Relaxed structures from a DFT study of interstitial O near the interface of monoclinic HfO2(001) on amorphous SiO2

They can include metastable forms and reference structures, such as a clean host or a free molecule. Learned potentials proposed many of the starting structures, and made any amorphous part.

A periodic cell (Hf50O179Si39), relaxed in r2SCAN:
268
Lattice="11.4649 0 0 0.1224 11.5557 0 0 0 26.6217" pbc="T T T"
O 3.389 11.275 0.026
O 10.751 1.66 0.112
O 0.451 4.115 0.147
O 2.856 8.617 0.07
O 7.929 8.812 0.092
O 1.171 6.724 0.2
O 6.246 4.187 0.268
O 0.572 9.308 0.509
O 9.642 5.355 0.565
O 7.436 0.316 0.652
Hf 5.655 11.442 0.706
O 5.434 7.017 0.809
Hf 9.983 9.029 0.945
Hf 3.516 6.779 0.956
Hf 0.931 2.295 1.321
Hf 7.836 4.526 1.255
Hf 9.176 0.812 1.361
Hf 4.892 3.3 1.435
Hf 2.399 10.116 1.509
Hf 0.108 5.618 1.599
Hf 6.83 7.996 1.675
O 1.182 0.296 1.775
O 8.385 2.718 1.786
O 3.611 4.886 1.788
O 5.897 9.745 1.894
O 10.62 7.391 2.009
O 3.082 2.215 2.248
O 5.556 1.522 2.435
O 10.143 10.707 2.368
O 7.761 6.191 2.49
O 0.934 3.882 2.633
O 3.306 8.394 2.568
O 8.612 8.701 2.726
O 3.914 10.975 2.71
O 10.834 1.788 2.772
O 6.346 4.049 2.823
O 1.686 6.375 2.811
O 8.199 0.593 3.285
O 10.31 5.152 3.257
O 1.263 9.777 3.279
O 3.596 2.971 3.413
O 5.909 7.601 3.521
Hf 0.216 0.038 3.641
Hf 7.165 2.282 3.706
Hf 9.497 7.012 3.723
Hf 4.856 9.358 3.73
Hf 2.536 4.795 3.773
Hf 3.978 0.992 4.024
Hf 1.778 8.023 4.138
Hf 8.68 10.331 4.087
Hf 10.859 3.383 4.18
Hf 6.337 5.717 4.197
O 1.951 0.82 4.407
O 8.865 3.076 4.522
O 4.327 5.407 4.488
O 6.664 10.069 4.458
O 11.24 7.598 4.57
O 10.554 10.582 5.04
O 5.888 1.323 5.056
O 1.324 3.691 5.148
O 8.227 5.959 5.141
O 3.662 8.284 5.172
O 4.368 10.768 5.314
O 11.173 1.504 5.36
O 6.601 3.803 5.394
O 2.063 6.129 5.424
O 8.957 8.414 5.386
O 3.614 2.049 5.911
O 1.369 9.017 5.937
O 8.292 11.322 5.935
O 10.501 4.409 5.994
O 5.964 6.611 6.074
Hf 1.611 1.762 6.302
Hf 6.298 10.988 6.297
Hf 8.482 4.078 6.365
Hf 3.944 6.382 6.4
Hf 10.856 8.644 6.353
Hf 9.919 0.442 6.714
Hf 5.324 2.763 6.725
Hf 0.772 5.083 6.825
Hf 7.715 7.37 6.807
Hf 3.12 9.68 6.758
O 2.152 11.47 7.049
O 8.974 2.255 7.139
O 4.367 4.551 7.147
O 6.722 9.143 7.105
O 11.324 6.884 7.251
O 10.891 10.3 7.648
O 6.222 1.067 7.671
O 1.663 3.368 7.738
O 8.586 5.674 7.791
O 4.016 7.976 7.78
O 4.788 10.543 7.925
O 0.111 1.309 7.966
O 7.024 3.648 8.008
O 9.357 8.216 8.048
O 2.455 5.939 8.053
O 8.838 0.102 8.529
O 2.021 9.319 8.518
O 4.289 2.45 8.555
O 11.167 4.729 8.648
O 6.675 7.054 8.701
Hf 7.919 1.891 8.915
Hf 1.096 11.133 8.889
Hf 3.33 4.225 8.993
Hf 5.676 8.826 8.952
Hf 10.233 6.537 9.092
Hf 4.713 0.614 9.295
Hf 0.173 2.907 9.393
Hf 9.39 9.857 9.367
Hf 7.11 5.223 9.454
Hf 2.502 7.574 9.472
O 2.715 0.269 9.676
O 7.402 9.553 9.735
O 9.646 2.455 9.878
O 5.102 4.909 9.874
O 0.538 7.117 9.935
O 11.27 10.145 10.211
O 6.601 0.851 10.263
O 2.037 3.188 10.323
O 8.973 5.394 10.421
O 4.439 7.749 10.406
O 7.339 3.307 10.549
O 5.142 10.246 10.518
O 0.47 1.006 10.562
O 2.837 5.615 10.655
O 9.699 7.926 10.748
O 4.327 1.627 11.085
O 2.117 8.849 11.125
O 8.978 10.967 11.15
O 11.263 3.877 11.281
Hf 2.324 1.218 11.545
O 6.722 6.125 11.54
Hf 9.222 3.634 11.607
Hf 7.069 10.468 11.615
Hf 4.716 5.929 11.651
Hf 0.122 8.252 11.732
Hf 6.14 2.202 11.808
Hf 10.764 11.543 11.848
Hf 3.866 9.472 11.913
Hf 1.564 4.599 12.056
Hf 8.42 7.034 12.402
O 7.536 8.767 12.385
O 3.034 11.149 12.362
O 5.015 3.861 12.504
O 1.472 6.882 12.591
O 11.011 9.839 12.719
O 9.65 1.664 12.806
O 7.22 0.672 12.888
O 2.547 2.894 12.864
O 4.014 7.721 13.021
O 7.616 3.077 13.064
O 9.361 4.941 13.107
O 5.464 10.508 13.097
O 0.709 0.665 13.162
O 10.492 7.075 13.202
O 3.297 5.4 13.296
O 4.788 1.596 13.62
Si 4.006 3.103 13.561
Si 2.723 6.892 13.614
Si 8.26 1.708 13.659
O 0.487 4.788 13.684
Si 10.592 5.582 13.966
Si 5.036 0.046 14.255
O 1.604 9.828 14.282
O 8.073 6.928 14.378
Si 0.841 11.297 14.482
O 10.788 11.038 15.046
O 3.887 3.511 15.075
O 2.299 7.41 15.091
O 3.927 11.041 15.097
O 8.215 1.672 15.281
O 6.151 0.235 15.396
O 8.947 9.127 15.542
O 10.388 5.363 15.561
Si 1.604 8.804 15.557
O 1.524 0.416 15.738
Si 8.23 7.671 15.786
O 11.516 8.655 15.962
Si 10.338 9.79 15.997
Si 6.902 1.376 16.242
Si 2.908 11.128 16.334
O 6.008 2.731 16.434
O 6.773 7.835 16.445
Si 4.618 3.58 16.502
O 2.441 9.603 16.706
O 4.798 5.158 16.783
O 9.06 6.927 16.995
Si 10.259 5.85 17.098
O 3.547 2.975 17.537
O 10.21 10.364 17.483
O 3.435 0.327 17.593
O 0.183 6.537 17.562
O 7.222 0.769 17.703
O 4.575 7.696 17.688
Si 6.089 8.299 17.819
Si 4.214 6.129 17.949
O 6.33 9.886 17.89
O 2.636 5.945 18.141
O 9.997 4.704 18.259
Si 3.1 1.699 18.404
O 1.522 1.712 18.718
Si 7.045 11.076 18.724
Si 1.217 6.34 18.782
Si 10.069 10.582 19.063
O 6.654 7.675 19.223
O 4.989 5.633 19.276
O 8.477 10.682 19.387
O 10.757 0.361 19.456
O 1.36 7.7 19.621
O 4.008 1.753 19.723
Si 10.699 4.377 19.724
O 0.644 5.177 19.748
Si 0.395 1.462 19.863
O 10.751 9.348 19.863
O 5.967 11.399 19.873
O 11.018 2.825 19.999
Si 6.144 6.406 20.092
O 7.383 5.428 20.369
O 1.804 10.122 20.398
Si 0.727 8.902 20.467
Si 4.839 0.783 20.708
O 9.786 4.833 20.986
O 1.197 0.985 21.212
O 5.454 6.783 21.522
Si 2.211 11.205 21.55
O 3.813 11.504 21.519
O 5.843 1.673 21.592
Si 8.316 4.988 21.616
O 5.2 4.147 22.015
O 0.515 8.47 22.02
O 7.731 3.576 22.223
Si 6.231 2.97 22.455
Si 5.006 5.651 22.593
O 8.267 6.173 22.751
O 1.769 10.524 22.963
O 3.51 5.796 23.122
Si 0.723 9.33 23.38
O 5.967 5.761 23.895
O 10.755 9.869 23.886
O 6.024 2.469 23.992
Si 7.336 6.574 24.038
O 7 8.131 24.287
O 9.958 0.749 24.356
O 1.615 4.821 24.438
O 8.226 10.348 24.446
O 3.611 1.212 24.457
O 11.451 2.838 24.49
Si 3.168 5.148 24.578
O 1.279 8.396 24.581
Si 9.738 10.769 24.749
O 10.583 5.319 24.772
Si 4.706 2.35 24.916
O 3.989 3.784 24.889
O 1.052 0.435 25.135
Si 0.306 4.28 25.135
Si 11.191 1.407 25.156
Si 7.226 9.393 25.295
O 8.103 6.045 25.372
Si 2.567 0.815 25.654
O 3.513 6.154 25.743
Si 9.671 6.196 25.766
O 5.932 10.224 25.758
O 10.17 7.698 25.968
Si 1.347 8.209 26.177
O 9.907 10.73 26.374
O 5.062 1.873 26.456
O 2.269 2.163 26.502

A periodic cell (Hf50O179Si39, charge -2), relaxed in r2SCAN:
268
Lattice="11.4649 0 0 0.1224 11.5557 0 0 0 26.6217" pbc="T T T"
O 3.416 11.253 0.005
O 2.889 8.578 0.117
O 7.943 8.793 0.095
O 10.824 1.642 0.182
O 0.544 4.112 0.216
O 6.322 4.136 0.228
O 1.166 6.719 0.187
O 0.605 9.317 0.53
O 9.682 5.359 0.574
O 7.473 0.305 0.697
Hf 5.688 11.43 0.736
O 5.392 6.965 0.974
Hf 10.014 9.027 0.974
Hf 3.452 6.74 1.106
Hf 7.875 4.52 1.264
Hf 9.232 0.835 1.397
Hf 1.141 2.283 1.447
Hf 4.938 3.24 1.369
Hf 2.455 10.117 1.55
Hf 0.167 5.609 1.667
Hf 6.835 7.988 1.697
O 1.233 0.268 1.814
O 8.433 2.722 1.795
O 3.713 4.78 1.819
O 5.91 9.744 1.882
O 10.661 7.394 2.022
O 5.554 1.564 2.404
O 10.174 10.709 2.386
O 2.996 2.423 2.505
O 7.781 6.204 2.476
O 3.361 8.416 2.59
O 0.916 3.919 2.707
O 1.844 6.32 2.733
O 8.639 8.714 2.715
O 3.963 11.055 2.683
O 10.91 1.772 2.795
O 6.376 4.067 2.782
O 8.238 0.62 3.314
O 10.292 5.146 3.257
O 1.308 9.731 3.312
O 6.035 7.696 3.592
Hf 7.157 2.31 3.717
Hf 2.805 4.391 3.721
Hf 9.495 7.005 3.72
Hf 4.869 9.416 3.735
Hf 0.356 11.549 3.666
Hf 3.904 1.182 4.035
Hf 1.82 7.903 4.121
Hf 8.681 10.34 4.092
Hf 10.89 3.366 4.187
Hf 6.312 5.742 4.167
O 4.301 5.718 4.345
O 1.925 0.813 4.449
O 6.678 10.129 4.435
O 8.88 3.074 4.513
O 4.204 3.185 4.522
O 11.248 7.56 4.559
O 5.917 1.281 5.035
O 8.232 5.973 5.136
O 10.565 10.538 5.059
O 1.357 3.558 5.182
O 3.66 8.291 5.163
O 4.353 10.737 5.303
O 11.124 1.462 5.37
O 6.643 3.82 5.354
O 2.045 6.054 5.41
O 8.956 8.413 5.374
O 10.52 4.405 5.984
O 1.378 8.9 5.955
O 8.292 11.298 5.952
O 5.964 6.556 6.096
O 3.58 1.615 6.242
Hf 8.479 4.088 6.335
Hf 3.916 6.418 6.326
Hf 10.864 8.625 6.331
Hf 6.256 11.038 6.265
Hf 1.569 1.714 6.353
Hf 5.186 2.805 6.549
Hf 9.899 0.427 6.712
Hf 3.098 9.681 6.721
Hf 0.797 5.068 6.786
Hf 7.699 7.383 6.778
O 1.949 11.337 7.006
O 8.966 2.258 7.125
O 4.252 4.553 7.055
O 6.683 9.148 7.072
O 11.297 6.856 7.24
O 6.207 1.105 7.635
O 10.85 10.276 7.669
O 1.648 3.359 7.766
O 8.58 5.691 7.778
O 3.999 7.981 7.762
O 4.758 10.567 7.904
O 0.083 1.308 7.987
O 7.011 3.689 7.958
O 9.337 8.213 8.042
O 2.421 5.958 8.053
O 8.816 0.117 8.542
O 2.023 9.314 8.542
O 4.358 2.546 8.574
O 11.146 4.724 8.648
O 6.669 7.079 8.695
Hf 7.864 1.914 8.85
Hf 5.649 8.844 8.904
Hf 1.063 11.099 8.881
Hf 3.307 4.237 8.961
Hf 10.22 6.529 9.056
Hf 4.691 0.669 9.213
Hf 9.363 9.861 9.341
Hf 0.141 2.912 9.382
Hf 7.091 5.23 9.389
Hf 2.482 7.565 9.443
O 2.681 0.34 9.599
O 7.376 9.564 9.712
O 5.079 4.978 9.823
O 9.607 2.474 9.865
O 0.511 7.13 9.926
O 6.572 0.854 10.23
O 11.237 10.121 10.224
O 2.011 3.199 10.328
O 8.938 5.402 10.409
O 4.412 7.762 10.394
O 7.291 3.322 10.507
O 5.109 10.258 10.483
O 0.439 0.998 10.566
O 2.808 5.617 10.645
O 9.666 7.923 10.752
O 4.302 1.62 11.061
O 2.086 8.854 11.126
O 8.95 10.96 11.151
O 11.233 3.885 11.279
Hf 2.306 1.234 11.499
O 6.699 6.138 11.546
Hf 9.185 3.653 11.562
Hf 4.702 5.954 11.607
Hf 7.034 10.473 11.573
Hf 0.095 8.266 11.708
Hf 6.112 2.206 11.754
Hf 10.735 11.54 11.837
Hf 3.838 9.479 11.87
Hf 1.542 4.602 12.026
O 2.989 11.156 12.32
Hf 8.396 7.047 12.362
O 7.499 8.775 12.372
O 4.987 3.864 12.452
O 1.442 6.891 12.577
O 10.992 9.846 12.735
O 9.619 1.655 12.795
O 7.175 0.678 12.866
O 2.521 2.897 12.859
O 7.585 3.084 13.024
O 3.991 7.742 13.008
O 9.341 4.938 13.096
O 5.425 10.515 13.073
O 0.666 0.674 13.172
O 10.468 7.081 13.195
O 3.282 5.41 13.268
Si 3.989 3.121 13.521
O 4.759 1.61 13.608
Si 8.223 1.715 13.618
Si 2.705 6.899 13.58
O 0.476 4.793 13.674
Si 10.577 5.584 13.936
Si 5.004 0.057 14.22
O 1.583 9.832 14.276
O 8.047 6.929 14.366
Si 0.801 11.293 14.471
O 3.92 3.567 15.032
O 2.288 7.403 15.071
O 10.76 11.025 15.074
O 3.897 11.056 15.075
O 8.175 1.685 15.247
O 6.113 0.232 15.378
O 10.383 5.37 15.543
Si 1.587 8.792 15.531
O 8.92 9.116 15.567
O 1.486 0.406 15.738
Si 8.202 7.654 15.772
O 11.499 8.627 15.94
Si 10.325 9.762 16
Si 6.877 1.37 16.211
Si 2.876 11.116 16.307
O 5.979 2.716 16.449
O 6.749 7.817 16.448
Si 4.596 3.579 16.479
O 2.423 9.589 16.687
O 4.791 5.141 16.828
O 9.023 6.901 16.989
Si 10.238 5.843 17.074
O 3.484 2.955 17.463
O 10.225 10.299 17.506
O 3.399 0.303 17.58
O 0.14 6.552 17.575
O 7.23 0.754 17.664
O 4.549 7.696 17.683
Si 6.065 8.295 17.813
O 6.311 9.883 17.874
Si 4.184 6.134 17.961
O 2.602 5.959 18.122
O 9.991 4.677 18.225
Si 3.063 1.691 18.358
O 1.488 1.709 18.693
Si 7.036 11.076 18.694
Si 1.187 6.345 18.779
Si 10.058 10.56 19.073
O 6.612 7.69 19.232
O 4.928 5.668 19.317
O 10.735 0.352 19.444
O 8.46 10.672 19.372
O 1.329 7.69 19.64
O 3.987 1.774 19.665
Si 10.682 4.365 19.694
O 0.633 5.157 19.726
Si 0.374 1.453 19.848
O 5.955 11.423 19.833
O 10.733 9.35 19.916
O 10.992 2.813 19.986
Si 6.106 6.428 20.116
O 7.352 5.446 20.353
O 1.798 10.119 20.393
Si 0.72 8.9 20.499
Si 4.825 0.817 20.657
O 9.764 4.844 20.938
O 1.186 0.984 21.189
O 5.831 1.731 21.508
Si 2.211 11.212 21.538
O 3.809 11.532 21.472
Si 8.305 5.01 21.59
O 5.45 6.807 21.556
O 5.189 4.182 22.036
O 0.545 8.475 22.052
O 7.723 3.596 22.188
Si 6.223 2.99 22.428
Si 5.025 5.68 22.651
O 8.292 6.2 22.711
O 1.798 10.537 22.954
O 3.556 5.857 23.228
Si 0.754 9.349 23.412
O 6.044 2.417 23.933
O 6.04 5.76 23.905
O 10.785 9.9 23.884
Si 7.4 6.593 24.036
O 7.041 8.144 24.278
O 9.992 0.768 24.408
O 3.621 1.196 24.426
O 1.682 4.764 24.465
O 8.265 10.352 24.453
O 11.47 2.847 24.556
O 1.326 8.433 24.608
Si 3.218 5.135 24.662
O 10.681 5.338 24.815
Si 9.771 10.784 24.779
Si 4.735 2.312 24.881
O 4.075 3.771 24.86
O 1.082 0.438 25.145
Si 11.225 1.416 25.235
Si 0.375 4.272 25.214
O 8.186 6.049 25.338
Si 7.263 9.4 25.311
Si 2.599 0.81 25.658
Si 9.742 6.207 25.792
O 5.966 10.232 25.752
O 3.542 6.07 25.879
O 10.199 7.724 25.968
Si 1.378 8.211 26.212
O 5.113 1.828 26.402
O 9.936 10.72 26.393
O 2.347 2.173 26.491

A periodic cell (Hf50O179Si39, charge +1, net moment 1 μB), relaxed in r2SCAN:
268
Lattice="11.4649 0 0 0.1224 11.5557 0 0 0 26.6217" pbc="T T T"
O 3.395 11.268 0.038
O 10.754 1.658 0.114
O 0.46 4.11 0.147
O 2.863 8.611 0.082
O 7.932 8.803 0.09
O 1.179 6.72 0.208
O 6.239 4.179 0.266
O 0.577 9.301 0.519
O 9.645 5.346 0.567
O 7.441 0.304 0.657
Hf 5.661 11.43 0.687
O 5.438 6.997 0.824
Hf 9.986 9.021 0.939
Hf 3.518 6.767 0.952
Hf 7.833 4.52 1.245
Hf 0.932 2.29 1.317
Hf 9.182 0.805 1.357
Hf 4.887 3.289 1.427
Hf 2.4 10.108 1.515
Hf 0.109 5.613 1.594
Hf 6.831 7.994 1.669
O 1.18 0.287 1.784
O 8.378 2.711 1.788
O 3.6 4.873 1.793
O 5.885 9.736 1.893
O 10.621 7.385 2.015
O 3.081 2.202 2.266
O 5.553 1.516 2.439
O 10.146 10.701 2.378
O 7.763 6.184 2.489
O 0.932 3.875 2.634
O 3.303 8.382 2.582
O 8.611 8.697 2.724
O 3.906 10.963 2.729
O 10.832 1.783 2.775
O 6.341 4.045 2.818
O 1.679 6.37 2.824
O 8.202 0.587 3.291
O 10.312 5.146 3.263
O 1.267 9.77 3.301
O 3.597 2.963 3.427
O 5.918 7.598 3.529
Hf 0.211 0.028 3.638
Hf 7.162 2.274 3.692
Hf 9.495 7.004 3.714
Hf 4.852 9.346 3.73
Hf 2.534 4.785 3.766
Hf 3.976 0.983 4.022
Hf 1.776 8.012 4.145
Hf 8.679 10.322 4.082
Hf 10.856 3.374 4.171
Hf 6.336 5.71 4.183
O 1.948 0.812 4.417
O 8.861 3.072 4.522
O 4.324 5.41 4.486
O 6.662 10.07 4.457
O 11.236 7.597 4.579
O 5.886 1.311 5.06
O 8.223 5.948 5.142
O 10.554 10.565 5.055
O 1.317 3.676 5.152
O 3.661 8.271 5.185
O 4.361 10.75 5.331
O 11.165 1.492 5.361
O 6.593 3.792 5.39
O 2.058 6.112 5.432
O 8.945 8.404 5.383
O 3.612 2.028 5.928
O 8.291 11.307 5.944
O 10.496 4.398 6.001
O 1.375 8.983 5.985
O 5.962 6.593 6.081
Hf 1.608 1.75 6.292
Hf 10.847 8.639 6.349
Hf 6.298 10.98 6.29
Hf 8.476 4.074 6.352
Hf 3.946 6.373 6.385
Hf 9.915 0.436 6.707
Hf 5.329 2.749 6.712
Hf 0.763 5.071 6.815
Hf 7.711 7.362 6.795
Hf 3.127 9.671 6.766
O 8.97 2.252 7.139
O 4.354 4.534 7.141
O 6.7 9.126 7.102
O 2.131 11.446 7.056
O 11.316 6.871 7.255
O 6.223 1.058 7.676
O 1.66 3.362 7.741
O 10.894 10.294 7.669
O 8.577 5.67 7.795
O 4.007 7.958 7.792
O 4.784 10.536 7.938
O 0.105 1.309 7.966
O 7.017 3.646 8.005
O 9.351 8.217 8.034
O 2.449 5.929 8.057
O 8.846 0.109 8.532
O 4.303 2.444 8.566
O 2.054 9.32 8.611
O 11.17 4.724 8.669
O 6.671 7.052 8.717
Hf 7.918 1.89 8.907
Hf 5.676 8.818 8.944
Hf 1.085 11.134 8.886
Hf 3.33 4.198 8.967
Hf 10.228 6.536 9.08
Hf 4.715 0.607 9.291
Hf 0.164 2.892 9.384
Hf 7.107 5.214 9.441
Hf 2.486 7.518 9.446
Hf 9.389 9.856 9.351
O 2.712 0.281 9.66
O 7.399 9.584 9.707
O 9.642 2.457 9.89
O 5.082 4.917 9.873
O 0.514 7.138 9.947
O 11.28 10.116 10.242
O 6.598 0.856 10.267
O 2.05 3.141 10.316
O 8.968 5.398 10.425
O 4.401 7.745 10.436
O 7.331 3.311 10.546
O 5.154 10.235 10.524
O 0.465 0.99 10.553
O 2.792 5.593 10.657
O 9.641 7.957 10.719
O 4.327 1.592 11.109
O 8.98 10.987 11.133
O 2.098 8.777 11.215
O 11.284 3.817 11.316
Hf 2.324 1.178 11.536
O 6.705 6.107 11.548
Hf 9.223 3.649 11.609
Hf 4.711 5.921 11.648
Hf 7.082 10.5 11.59
Hf 11.476 8.357 11.71
Hf 6.139 2.216 11.805
Hf 10.62 0.046 11.861
Hf 1.616 4.507 12.002
Hf 3.968 9.453 11.961
O 7.477 8.771 12.349
O 2.994 11.062 12.298
Hf 8.377 7.052 12.387
O 4.975 3.85 12.514
O 1.536 7.223 12.607
O 9.643 1.684 12.831
O 10.941 9.906 12.756
O 7.216 0.698 12.888
O 2.538 2.855 12.884
O 7.616 3.106 13.059
O 9.424 4.956 13.097
O 4.111 7.719 13.087
O 5.466 10.517 13.1
O 0.721 0.67 13.159
O 3.23 5.454 13.241
O 10.456 7.161 13.163
O 4.778 1.573 13.648
Si 4.002 3.059 13.583
O 0.596 5.095 13.574
Si 8.247 1.737 13.675
Si 2.776 6.956 13.658
Si 10.612 5.685 13.934
Si 5.051 0.032 14.289
O 1.594 9.844 14.297
O 8.064 6.928 14.355
Si 0.845 11.316 14.497
O 3.875 3.549 15.066
O 2.327 7.432 15.132
O 3.939 10.999 15.104
O 10.804 11.065 15.092
O 8.2 1.702 15.292
O 6.173 0.224 15.41
O 10.466 5.402 15.52
O 8.951 9.126 15.499
Si 1.595 8.824 15.575
O 1.562 0.456 15.718
Si 8.227 7.677 15.767
O 11.503 8.648 15.946
Si 10.33 9.79 15.998
Si 6.896 1.386 16.264
Si 2.915 11.143 16.341
O 5.979 2.727 16.424
O 6.778 7.849 16.433
Si 4.602 3.599 16.505
O 2.41 9.635 16.729
O 4.797 5.173 16.779
O 9.066 6.912 16.95
Si 10.284 5.86 17.073
O 3.526 2.994 17.53
O 10.17 10.315 17.494
O 3.463 0.35 17.579
O 0.185 6.566 17.565
O 7.22 0.785 17.72
O 4.581 7.713 17.675
Si 6.097 8.309 17.814
Si 4.213 6.149 17.946
O 6.344 9.896 17.884
O 2.635 5.966 18.125
O 10.017 4.698 18.213
Si 3.104 1.711 18.405
O 1.527 1.696 18.71
Si 7.043 11.082 18.737
Si 1.219 6.348 18.783
Si 10.059 10.569 19.074
O 6.661 7.677 19.212
O 4.983 5.649 19.273
O 10.762 0.348 19.426
O 8.471 10.692 19.407
O 1.359 7.696 19.636
O 4.017 1.77 19.717
Si 10.701 4.369 19.691
O 0.649 5.164 19.724
Si 0.39 1.453 19.849
O 10.743 9.342 19.88
O 5.951 11.396 19.873
O 11.009 2.815 19.964
Si 6.146 6.413 20.088
O 7.38 5.426 20.358
O 1.797 10.121 20.402
Si 0.723 8.899 20.48
Si 4.832 0.789 20.709
O 9.783 4.83 20.947
O 1.179 0.985 21.206
O 5.462 6.787 21.52
Si 2.199 11.209 21.55
O 3.798 11.519 21.514
O 5.842 1.668 21.594
Si 8.321 4.98 21.597
O 5.208 4.146 22.009
O 0.518 8.466 22.032
O 7.738 3.569 22.207
Si 6.238 2.968 22.448
Si 5.014 5.65 22.588
O 8.279 6.159 22.741
O 1.763 10.532 22.967
O 3.52 5.792 23.122
Si 0.727 9.33 23.387
O 5.976 5.755 23.89
O 10.759 9.863 23.9
O 6.032 2.47 23.988
Si 7.349 6.562 24.026
O 7.019 8.122 24.278
O 9.964 0.746 24.361
O 1.625 4.82 24.44
O 3.619 1.204 24.464
O 11.464 2.833 24.492
O 8.229 10.349 24.451
Si 3.179 5.141 24.575
O 1.288 8.399 24.589
O 10.593 5.314 24.774
Si 9.742 10.768 24.753
Si 4.716 2.344 24.912
O 3.995 3.777 24.897
Si 0.316 4.276 25.133
O 1.059 0.433 25.15
Si 11.198 1.403 25.157
Si 7.234 9.381 25.286
O 8.109 6.035 25.368
Si 2.577 0.81 25.661
O 3.523 6.147 25.744
Si 9.675 6.186 25.764
O 5.936 10.207 25.753
O 10.176 7.688 25.975
Si 1.355 8.205 26.182
O 9.91 10.729 26.382
O 5.074 1.862 26.454
O 2.288 2.156 26.519
